First-principles data

Calculations on monoclinic O₆Sr₂VW (#12) with r²SCAN+U yield a C46 of -13.6 GPa.
Calculations on hexagonal AlS₇TiY₃ (#173) with r2SCAN yield a C11 of 105 GPa, a C12 of 40.2 GPa, a C13 of 42.4 GPa, a C33 of 130 GPa and a C44 of 43.1 GPa.
With r²SCAN+rVV10, we obtain for AgCd2InS4 (I-42m) a C11 of 73.8 GPa, a C12 of 57.7 GPa, a C13 of 57.2 GPa, a C33 of 71.9 GPa, a C44 of 22.1 GPa and a C66 of 23.2 GPa.
Calculations on monoclinic Ba₃P₄Sn₂ (#14) with r²SCAN+rVV10 yield a C11 of 82.0 GPa, a C12 of 29.9 GPa, a C13 of 29.4 GPa, a C22 of 70.5 GPa, a C23 of 30.1 GPa and a C33 of 60.0 GPa.
With r2SCAN, we obtain for tetragonal Ge₄La₂PtRu₃ (#115) a C11 of 229 GPa, a C12 of 96.8 GPa, a C13 of 80.8 GPa, a C33 of 174 GPa, a C44 of 73.7 GPa and a C66 of 95.7 GPa.
Calculations on Sc4CO (Imma) with r2SCAN yield a C44 of 86.7 GPa, a C55 of 83.5 GPa and a C66 of 37.2 GPa.
With r2SCAN, we obtain for triclinic Ba₂O₈Se₃ (#2) a C11 of 46.0 GPa, a C12 of 15.7 GPa, a C13 of 29.4 GPa, a C22 of 27.9 GPa, a C23 of 19.2 GPa and a C33 of 52.9 GPa.
Calculations on monoclinic Br₄KOOs (#12) with r²SCAN+rVV10 yield a C46 of -3.4 GPa.
Calculations on monoclinic AlO₈Te₂V (#14) with r²SCAN+rVV10 yield a C44 of 46.4 GPa, a C55 of 49.6 GPa, a C66 of 43.3 GPa, a C15 of -11.6 GPa, a C25 of -9.1 GPa and a C35 of -32.2 GPa.
With r²SCAN+U, we obtain for tetragonal Ba₂CrO₆Zr (#139) a C11 of 323 GPa, a C12 of 106 GPa, a C13 of 94.9 GPa, a C33 of 297 GPa, a C44 of 107 GPa and a C66 of 108 GPa.
With r²SCAN+rVV10, we obtain for monoclinic AlInS₂ (#12) a C46 of -1.1 GPa.
With r²SCAN+rVV10, we obtain for CaLaAuTe3 (P21/m) a C46 of 2.6 GPa.
With r²SCAN+rVV10, we obtain for C6H4Cl2N2NiO (P2/c) a C46 of -5.9 GPa.
Calculations on tetragonal FeGa₂Pt₉ (#123) with r2SCAN yield a C11 of 331 GPa, a C12 of 201 GPa, a C13 of 199 GPa, a C33 of 330 GPa, a C44 of 98.7 GPa and a C66 of 106 GPa.
With r2SCAN, we obtain for monoclinic CuSScSe (#12) a C11 of 130 GPa, a C12 of 49.7 GPa, a C13 of 47.2 GPa, a C22 of 149 GPa, a C23 of 30.3 GPa and a C33 of 96.3 GPa.
Calculations on rhombohedral Co₃NiSi₄ (#146) with r2SCAN yield a C15 of -1.1 GPa.
With r2SCAN, we obtain for cubic AlPtSi (#216) a C11 of 204 GPa, a C12 of 147 GPa and a C44 of 58.2 GPa.
With r²SCAN+rVV10, we obtain for monoclinic ClCuF₁₀ (#14) a C11 of 34.1 GPa, a C12 of 10.3 GPa, a C13 of 6.3 GPa, a C22 of 45.6 GPa, a C23 of 8.3 GPa and a C33 of 23.2 GPa.
With r2SCAN, we obtain for tetragonal As₂Ba₂O₂Zn₃ (#139) a C11 of 144 GPa, a C12 of 59.4 GPa, a C13 of 40.2 GPa, a C33 of 86.3 GPa, a C44 of 43.4 GPa and a C66 of 57.3 GPa.
With r2SCAN, we obtain for CdC2O4 (P21/c) a C44 of 23.4 GPa, a C55 of 42.9 GPa, a C66 of 52.5 GPa, a C15 of 31.6 GPa, a C25 of 3.8 GPa and a C35 of 55.2 GPa.
With r²SCAN+rVV10, we obtain for rhombohedral BaCaCuGa (#160) a C11 of 50.4 GPa, a C12 of 16.2 GPa, a C13 of 13.9 GPa, a C33 of 19.9 GPa, a C44 of 5.2 GPa and a C14 of 2.3 GPa.
Calculations on C6H8Cl2O4Pb2 (P21/c) with r²SCAN+rVV10 yield a C44 of 19.1 GPa, a C55 of 14.4 GPa, a C66 of 18.7 GPa, a C15 of -8.1 GPa, a C25 of 0.6 GPa and a C35 of -8.5 GPa.
With r2SCAN, we obtain for Ta3W2Mo3 (Pmmm) a C44 of 84.5 GPa, a C55 of 90.4 GPa and a C66 of 135 GPa.
With r2SCAN, we obtain for monoclinic Ta₄Ti₄W₃ (#12) a C46 of -0.4 GPa.